DFT results

rev-vdW-DF2 gives Me-amd adsorbed on Co/Si-terminated CoSi2(110) (Me-amd: N,N'-dimethylacetamidinate) (remark: this method missed its lab check) a formation energy referenced to gas-phase CH4, NH3 and H2 of 2.67 eV.
r2SCAN predicts that Zn at the coincidence interface of Cu(111) with Ti(0001) (one solute atom per 0.66 nm², matched at 4:3 surface cells, rotated by 30°, Ti strained by -0.6% and -0.6%) (remark: not checked against measurements; an idealized interface, with no sites tried inside the Ti; the conductor would break within itself first) has a segregation energy E_seg^surf for the Ti free surface exposed by fracture, measured from a substitutional bulk Cu site (< 0 if bound) of 0.17 eV.
DD-RSH-CAM predicts that O on As's site in luzonite Ga3AlAs4 (P-43m) (an ordered alloy) (remark: a further charge may be stable; this method missed its lab check) has a most positive thermodynamically stable charge state of 1 e and a lowest stable charge state of -1 e.
r2SCAN+rVV10 predicts that a wurtzite Al0.67Sc0.33N(0001) capacitor with short-circuited Pt(111) electrodes (8 cation planes thick, ordered alloy with zigzag chains of the rarer cation, fcc Pt strained to fit the film, abrupt single-domain model, with Ga in place of all the outermost cations at its top interface, polarized toward the top interface, planes counted from the interface that the polarization points away from) (remark: not checked against measurements) has a layer-resolved density of states at E_F for cation layer 7 of 0.011 per eV per cation and a layer-resolved density of states at E_F for cation layer 8 of 0.025 per eV per cation.
optB88-vdW//rev-vdW-DF2 predicts that the reaction Al(EtCp)(CH3)2* → Al(CH3)2* + (EtCp)* on Al-terminated NiAl(100) (remark: the same calculation in rev-vdW-DF2 missed its lab check; no saddle, as the path falls straight to the products) has an energy of the highest point on the proposed path relative to the gas-phase reactant of -2.78 eV.
HSE06 gives the Sc-Mg pair (Sc_Si–Mg_Si) in 4H-SiC (P63mc) (4H polytype, charge +1, spin 2, on the hexagonal site of Si and the quasi-cubic site of Si, about Cs symmetry, nucleus: Si with 4 C at 1.86 to 1.89 Å, 5.98 Å from the atom with the most spin, mean of 2 alike) (remark: the ground state is unsure; the isotropic part lacks core polarization) an isotropic HFCC of ²⁹Si of 7.94 MHz and a silicon-29 dipolar hyperfine coupling constant (A∥ − A_iso)/2 of -0.46 MHz.
ωB97X-D3(BJ) predicts that the pre-reaction complex of the gas-phase protolysis Ti(CH3O)3F + CH3OH → Ti(CH3O)4 + HF (singlet) has a scissile Ti–F bond distance of 1.81 Å, a titanium-fluorine bond order from Mayer analysis for the bond that the reaction breaks of 0.85, a scissile H–O bond distance of 0.97 Å, a hydrogen-oxygen bond order from Mayer analysis for the bond that the reaction breaks of 0.93, a r(Ti–O) for the bond made in the reaction of 2.36 Å and a Mayer bond order of the Ti–O bond formed in the reaction of 0.25.
LAK on r2SCAN geometries predicts that an O atom (bonded to 3 In; 2.92 Å from the defect) at an O vacancy (charge +2; the missing O was bonded to 3 In and 1 Zn; nearest metals Zn at 2.1 Å, In at 2.5 Å, In at 2.6 Å, In at 2.8 Å and Zn at 3.1 Å) in In-Ga-Zn oxide (amorphous, 5:1:3 metal atomic ratio) (remark: such values missed their lab check; a learned potential made the glass; includes a lasting rearrangement of the glass) has an oxygen-17 quadrupolar coupling C_Q of 4.25 MHz.
r2SCAN-D4//ωB97X-D3(BJ) predicts that the gas-phase dissociative ionization e⁻ + AlH(NMe2)2 → AlH(NMe2) + NMe2⁺ (rearranged) + 2 e⁻ (remark: not checked against measurements) has a thermochemical threshold at 0 K of 9.57 eV.
transition-state theory on RPBE-D3(0) on r2SCAN+rVV10 geometries gives one Br atom on free-standing graphene with a four-atom hole (one C and its three neighbours) whose 6 rim atoms each carry one H (remark: not checked against measurements; the atom probably desorbs more easily than it passes; rough, by a factor of ten or more; no tunnelling) a decimal logarithm of the 25 °C crossing rate in s⁻¹ over the through-sheet barrier from the as-landed state of -24.7 and a decimal logarithm of the 400 °C crossing rate in s⁻¹ over the through-sheet barrier from the as-landed state of -4.7.
HSE06 ΔSCF gives an O atom (bonded to 3 Hf at 1.99 to 2.19 Å; 2.8 Å from the defect's centre; 2.9 Å into the amorphous HfO2 from the SiO2/HfO2 interface nearest the channel's upper face) at an O vacancy (charge 0; 4.5 Å into the amorphous HfO2 from the SiO2/HfO2 interface nearest the channel's upper face) in a stack of HfO2/SiO2 on a (001)-oriented silicon substrate (remark: atoms' shifts narrowly missed their lab check; one small model of the interface; includes this model's interface dipole) an O 1s core-level shift relative to the mean binding energy inside the defect-free amorphous SiO2 on the channel's upper face of -1.49 eV.
r2SCAN gives the N-Mo pair (N_O–Mo_In) in c-In2O3 (charge +2, C1 symmetry, local vibrational mode: the 3rd highest of 4 found about its light atoms, mostly of atoms other than the defect's N, in a phonon gap) (remark: its lab check passed, but had no case like this) a Δω_harm (¹⁴N → ¹⁵N at the defect N) of -0.5 cm^-1.
HSE06 ΔSCF on r2SCAN geometries gives the O-Be pair (O_N–Be_B) in c-BN (charge 0, atom: Be with 3 N at 1.63 Å and 1 O at 1.70 Å, part of the defect) (remark: such values missed their lab check, which had only other elements) a ΔE_B(Be 1s) relative to Be_B (q = -1) of 1.60 eV.
r2SCAN ΔSCF on r2SCAN+rVV10 geometries predicts that a Si atom (bonded to 3 Cl and Si, and to N of the surface; one of 2 alike) of intact adsorbed Si2Cl6 on bare β-Si3N4(0001) (coverage 0.67 per nm²) (remark: not checked against measurements; the surface is metastable, as it has a lower form; partly dissociated, with a bond stretched by over 18%; at best metastable, as a reacted form is lower) has a Si 2p3/2 binding energy shift relative to Si bonded to 3 Cl and Si in gas-phase Si2Cl6 of -1.46 eV, a ΔBE_initial-state(Si 2p3/2) vs. Si bonded to 3 Cl and Si in Si2Cl6(g) of -0.05 eV and a core-hole screening contribution to the Si 2p3/2 binding energy shift with respect to Si bound to 3 Cl and another Si in gaseous Si2Cl6 of -1.41 eV.
ωB97M-V//ωB97X-D3(BJ) predicts that gaseous MgCp(vinyl) (name: (cyclopentadienyl)(vinyl)magnesium) (remark: not checked against measurements; the ion is at best metastable) has an adiabatic EA of -0.14 eV and a vertical electron detachment energy of the anion of 0.37 eV.
PBEsol gives the Ge solute atom at the (111) surface of Cu (Fm-3m) (unreconstructed, with the A step (close-packed, with a square microfacet), on the vicinal (557) surface with terraces 12.4 Å wide, one Ge per 7.6 Å of step, with Ge in place of a top-layer Cu atom in the terrace's middle) a height h above the ideal (unrelaxed) terrace of 0.15 Å and a d_min(Ge-Cu) of 2.51 Å.
r2SCAN on r2SCAN+rVV10 geometries gives a surface Hf atom (bonded to 4 F and 4 O; 2.2 Å below the adsorbate-free surface's top heavy atom) beside intact adsorbed PH3 on surface-fluorinated (-111)-oriented monoclinic HfO2 (fluorine areal density 18.3 nm⁻²) (coverage 0.76 per nm²) (remark: the surface is metastable, as it has a lower form; a bond of the surface opens) an atoms-in-molecules (AIM) charge on Hf in the ground state of 2.73 e and a Bader charge of Hf with the core hole (hole charge included) of 2.92 e.
HSE06 on r2SCAN+rVV10 geometries predicts that Hf0.5Zr0.5O2:Sr (Pca2₁, 3.12% cation-site substitution, 1.56% of O sites vacant for charge balance) ((001) film at +2% biaxial strain, one quasi-random Zr16Hf15SrO63 cell, uniform polarization reversal with the polar and spacer layers swapping roles) has a calculated bandgap energy (at the transition state) of 5.14 eV.
detailed balance with unit sticking on r2SCAN+rVV10//rev-vdW-DF2 predicts that HCHO* on Al/Ru-terminated RuAl(110) (remark: the same calculation in rev-vdW-DF2 missed its lab check on binding energies; the slab's lower magnetic state isn't used) has a base-10 logarithm of the desorption rate constant in s⁻¹ at 200 °C of -3.6, a base-10 logarithm of the desorption rate constant in s⁻¹ at 300 °C of 0.1 and a base-10 logarithm of the desorption rate constant in s⁻¹ at 400 °C of 2.6.
HSE06 gives the Sn-N pair (Sn_Ga–N_O) in β-Ga2O3 (C2/m) (in its lowest form at each charge) (remark: the pair may not be bound; not checked against measurements) a P_min (q = +2, E_F at VBM), lowest principal value of the elastic dipole tensor P_ij (P > 0 for expansion) of -0.8 eV, an elastic dipole tensor, middle principal component, q = +2, E_F at VBM, positive if the defect expands the lattice of 14.0 eV and an elastic dipole tensor, max. principal value (q = +2, E_F at VBM, > 0 for expansion) of 16.8 eV.
HSE06 on r2SCAN geometries gives an interstitial W atom in borosilicate glass with a B:Si ratio of 4:15 (charge +2, Fermi level at mid-gap, mean over cells' lowest sites) (remark: not checked against measurements; the glass is a bond-switching model) a solution energy relative to a free W atom of -0.87 eV.
r2SCAN predicts that the Ga-Ca pair (Ga_i–Ca_Ga) in wurtzite GaN (charge +2) (remark: such values missed their lab check) has an average change in nitrogen 1s binding energy from its perfect-crystal value for 2 atoms 1.8 Å from the defect center (initial-state approximation) of 1.14 eV, a N 1s binding energy shift relative to defect-free bulk in the initial-state approximation (single atom 2.4 Å from the defect centre) of -0.19 eV, a N 1s binding energy shift relative to defect-free bulk in the initial-state approximation (single atom 2.5 Å from the defect centre) of 0.90 eV, a N 1s binding energy shift relative to defect-free bulk in the initial-state approximation (single atom 3.1 Å from the defect centre) of 1.37 eV, a N 1s binding energy shift relative to defect-free bulk in the initial-state approximation (single atom 3.3 Å from the defect centre) of 1.08 eV and an average change in nitrogen 1s binding energy from its perfect-crystal value for 2 atoms 3.4 Å from the defect center (initial-state approximation) of 1.04 eV.
r2SCAN+rVV10 on rev-vdW-DF2 geometries gives an ordered monolayer of the alcohol C8H18O (R-OH → RO* + H*, R = octyl, H* on a surface anion) on wurtzite ZnO, clean (10-10) surface (4.47 molecules per nm², 3 per cell) (remark: not checked against measurements; protons moved, so the layer isn't quite the equation's product) a SAM formation energy per molecule vs the unfunctionalized surface and gas-phase precursor (negative if exothermic) of -2.07 eV.
RPBE gives As substituting for Si at the coincidence interface of tetragonal MoSi2(110) with N-terminated wurtzite AlN(000-1) (one solute atom per 0.71 nm², matched at 4:9 surface cells, rotated by 0.1°, AlN strained by -2.8% and -3.1%) (remark: the same calculation in r2SCAN missed its lab check; an idealized interface, with no sites tried inside the AlN; the conductor would break within itself first; the fracture surfaces are metastable; includes a transfer of charge that parted faces wouldn't have) a ΔW_sep per solute atom (Rice-Wang), solute on the AlN fracture surface, negative for embrittlement of -3.12 eV.
r2SCAN gives an O atom (bonded to 1 Ga and 3 Zn; 2.46 Å from the defect) at an O vacancy holding two H (charge +2; as one H on metal and a hydroxyl; the missing O was bonded to 2 Ga and 1 Zn; nearest metals Ga at 1.9 Å, Ga at 1.9 Å, Ga at 2.9 Å, Zn at 3.0 Å and Zn at 3.3 Å) in amorphous Ga-Zn oxide (Ga:Zn = 1:2) (remark: not checked against measurements; a learned potential made the glass; without the cell's charged background, about 0.2 eV higher per unit of positive charge; with the core hole its sign may differ) an initial-state O 1s core-level binding energy shift relative to the O average in the defect-free film of 0.62 eV and an initial-state O 1s core-level binding energy shift relative to the same atom in the defect-free structure of 0.17 eV.
HSE06 on r2SCAN geometries predicts that an O atom (bonded to 2 Ga and 1 Zn at 1.82 to 1.95 Å) (the lower in coupling of 2 such) in amorphous Ga-Zn-O with Ga:Zn = 1:1 (defect-free, quenched sample 6) (remark: such values missed their lab check; a learned potential made the glass) has an oxygen-17 quadrupolar coupling C_Q of 5.83 MHz.
PBEsol on r2SCAN+rVV10 geometries gives W on the Hf sublattice at the 180° domain boundary on (100) in polar orthorhombic HfO2 (Pca2_1, No. 29) (with the tetragonal pattern reversed and the polar layers in register, charge +2, defect at (0, 0, 0) of the non-polar parent's cell, one defect per 51 Å² of wall, wall moving with oxygen crossing the cation plane) (remark: not checked against measurements) a pristine-wall migration barrier for the same area of wall of 0.103 eV.
one-shot HSE06 on r2SCAN+rVV10 orbitals and geometries gives free-standing wz-ZnO(0001) (bulk space group P6_3mc, thickness of 7 cation layers) (2×2 cell, with 2 × (OH⁻ added on the positive face and H⁺ added on the negative face), doped with 1 In for Zn and 1 N for O per 36 Å² cell, dopants in the outermost cation layer at the polarization's negative face) (remark: the same calculation in r2SCAN+rVV10 missed its lab check) an In segregation energy relative to the film center, negative when favorable of -1.184 eV per In.
HSE06 gives a P vacancy with added H near the interface of pseudomorphic In0.5Ga0.5As on InP(001) (2.3 Å into the InP from interface 1) (remark: one site in one model; not checked against measurements) a hydrogen binding energy (positive when bound, relative to the free atom) for a charge-conserving reaction at q = +2 of 2.84 eV, a hydrogen binding energy (positive when bound, relative to the free atom) for a charge-conserving reaction at q = +1 of 1.84 eV, a hydrogen binding energy (positive when bound, relative to the free atom) for a charge-conserving reaction at q = 0 of 2.49 eV, a hydrogen binding energy (positive when bound, relative to the free atom) for a charge-conserving reaction at q = -1 of 2.00 eV, a binding energy relative to an isolated H atom (positive if bound) with the Fermi level at the valence band maximum of In0.5Ga0.5As of 2.36 eV and a H binding energy relative to the gas-phase atom (positive when bound, E_F midway between the VBM and CBM of In0.5Ga0.5As) of 2.11 eV.
PBEsol on rescaled r2SCAN geometries predicts that the chlorine-fluorine complex with each atom occupying its own ruthenium vacancy in an off-centre position in Ru (P63/mmc) (96-site supercell, 4.37 Å apart, on lattice sites 4.27 Å apart, sharing no host neighbours, Cl beside 3 Ru, F beside 3 Ru) (remark: the same calculation in r2SCAN missed its lab check on indium's pairs in Cu and Ag; may include binding to the vacancies beside the guests) has a binding energy E_b (positive values indicate an attractive interaction) of 0.007 eV.
ωB97M-V/C-PCM//B3LYP-D4 predicts that the wet-etch reaction in which aqueous HF2⁻ breaks the Si-Si bond of silicon modeled as a Si(SiH3)(OH)2-SiH3 cluster (4 further explicit waters, etchant at 1 mol/L, associative path) (remark: this method missed its lab check) has a Gibbs free energy of the reactant complex relative to the separated reactants at 25 °C of 8.8 kJ/mol, a Gibbs free energy of the first transition state (Si-F bond formation and H transfer) relative to the separated reactants at 25 °C of 42.7 kJ/mol, a ΔG of the first intermediate (adduct) vs. separated reactants at 25 °C of 22.8 kJ/mol, a TS2 free energy vs. free reactants (2 H transfers, 25 °C) of 37.8 kJ/mol, a free energy of intermediate 2 (an adduct) with respect to the isolated reactants at 25 °C of 31.3 kJ/mol and a TS3 Gibbs energy relative to the reactant asymptote, Si-Si bond rupture, 25 °C of 41.5 kJ/mol.
harmonic transition-state theory on optB88-vdW//rev-vdW-DF2 predicts that splitting of chemisorbed HCl into chlorine and hydrogen adatoms on Rh(211) pre-covered by chlorine at 5.6 atoms/nm² (1.07 nm² cell) (remark: the same calculation in rev-vdW-DF2 missed its lab check on clean surfaces' barriers; any barrier to entering the layer is left out) has a decadic logarithm of the reactive sticking coefficient at 300 °C in the absence of blocking by the layer of 0.0.